LaCo₄Zn (space group #187)
functional: r2SCAN meta-GGA
magnetisation: 0.71 T
spin polarisation at Fermi level: -59 %

BaCaCuAl (space group #160)
functional: r2SCAN+rVV10
magnetisation: 0.054 T
spin polarisation at Fermi level: 35 %